Calculated properties

Within r²SCAN on HSE06 geometries, Hf on In's site next to interstitial O in InGaZnO4 (space group P2/m) (Ga and Zn ordered in rows, charge +2, spin 1/2, on the In site with 6 O at a mean 2.19 Å, about Cs symmetry, nucleus: In with 6 O at 2.09 to 2.27 Å, 2.98 Å from the atom with the most spin, mean of 2 alike) is found to have a quadrupolar coupling constant CQ of ¹¹⁵In of 172 MHz and a Voronoi spin population of the atom of 0.005 electrons.

Cr on In's site in bixbyite In2O3 (space group Ia-3) (charge 0, spin 3/2, on the In site with 6 O at a mean 2.18 Å, about S6 symmetry, nucleus: In with 6 O at 2.13 to 2.24 Å, 3.81 Å from the atom with the most spin, mean of 6 alike) was studied in DD-PBE0 on HSE06 geometries (remark: the sign means little, as η is near 1), where its quadrupolar coupling constant CQ of ¹¹⁵In equals 117 MHz.